First-principles data

Crystal	Functional	Remark	Hirshfeld charge on the Pt in the product [e]
vapor-phase oxidative addition (OA) step Pt(CH3)2(CO) + CH3CH2I → Pt(C2H5)(CH3)2I(CO)	ωB97X-D3(BJ)	the path may end in a higher isomer of the product	0.43